- cassiterite (SnO2), O self-interstitial (O_i): DD-RSH-CAM (2+/+) CTL above the VBM 1.21 eV, (2+/+) CTL below the CBM 2.94 eV, (+/0) CTL above the VBM 1.92 eV, (+/0) CTL below the CBM 2.23 eV
- bixbyite In2O3, complex formed by a Hf substitutional on In and a Sn substitutional on In (Hf_In–Sn_In): r²SCAN pair binding energy ((Hf_In-Sn_In)[2+] formed from Hf_In[+] + Sn_In[+], positive if bound) -0.33 eV
- monoclinic Rb2SrThS4 (P2/m), antisite Sr on the Rb sublattice (Sr_Rb), at (0.5, 0.5, 0) on a 1e lattice site: r2SCAN+rVV10 with HSE06 band edges (remark: further charges may be stable) no. of unpaired electrons for defect charge +1 0.00, no. of unpaired electrons for defect charge 0 1
- monoclinic C8H16FeN4Na2O4S2 (P2_1/c), (100)-oriented surface, terminated by H0.5O0.5 (out of HON) over 0.5 H (out of 2 H), half a layer of Na, 1.5 H (out of 2 H), H0.5O0.5N (out of HON) and H, from the bulk band edges: HSE VBM depth below vacuum 6.12 eV
- tetragonal Ni2B (I4/mcm), neutral Ni vacancy (V_Ni), μ_Ni at the Ni-rich limit: r²SCAN formation energy before geometry optimization 1.77 eV, ΔM_tot 0.0 μB
- Ag2MgInF7 weberite, (013)-oriented surface, terminated by 2 F over F, from the bulk band edges: HSE VBM depth below vacuum 7.76 eV
- Cd0.733Sr0.267CN2 (R-3m), statistically disordered mixed crystal: r²SCAN ΔH_f -0.27 eV per atom
- WZ GaAs, (11-20)-oriented surface, terminated by GaAs over GaAs, from the bulk band edges: HSE conduction band minimum below the vacuum level 3.79 eV [experiment: GaAs (cubic, F-43m): electron affinity 4.07 eV]
- ZnP4 (P41212), Zn vacancy, in the growth that favours it most: r2SCAN with HSE06 band edges (remark: further charges may be stable) defect formation energy at the valence band maximum (q = -2) 2.10 eV
- hexagonal Zr5Sn3Si (P6_3/mcm), (0001)-oriented surface, terminated by half a layer of Zr2Si over Zr3Sn3: r²SCAN mean in-plane tensile surface stress 1.1 N/m
- cubic Tb3Cu3Sb4 (I-43d), C substitutional on Sb (C_Sb), optimal growth conditions for forming the defect: r2SCAN with HSE06 band edges formation energy with the Fermi level at midgap 4.38 eV
- Ti2Ga (P63/mmc), neutral Ga vacancy, Ga-rich: r²SCAN formation energy before geometry optimization 3.91 eV, ΔM_tot -4.1 μB